When the (100) surface plane of Pb₄S₂SeTe [C2/m] (21.1 Å slab) is calculated with PBEsol, the electron affinity is 4.60 eV.
When the (11-20) surface of InGaZnO4 [R3m] (5.0 Å film) is calculated with HSE06@PBE, the electron affinity is 4.55 eV.
In experiments on LiNbO3 (R3c), the electron affinity is 1.5 eV. When the (11-20) surface of ferroelectric LiNbO3 [R3c] (5.1 Å film) is calculated with PBE, the electron affinity is 2.76 eV.
We ran r²SCAN+D3(BJ) on an atomically thin sheet of α-gallium germanium telluride (layer count 1) and found that its electron affinity is 4.03 eV.